DFT results

r²SCAN+rVV10 run on Na2SrMgBi2 (Pmc2_1, #26) finished: hydrostatic pressure coefficient of the energy gap = 80.2 meV/GPa, theoretical dE_g/d ln V = -2.30 eV, theoretical volume deformation potential of the minimum direct band gap = -2.30 eV, inverse volume compressibility = 28.7 GPa
r2SCAN run on La2HfRh3As4 (P-4m2, #115) finished: rhodium 4d occupation number per atom = 8.3, DOS-weighted average of E − EF over occupied Rh 4d states = -2.77 eV, arsenic 4s occupation number per atom = 1.5, DOS-weighted average of E − EF over occupied As 4s states = -11.81 eV, arsenic 4p occupation number per atom = 3.5, DOS-weighted average of E − EF over occupied As 4p states = -4.07 eV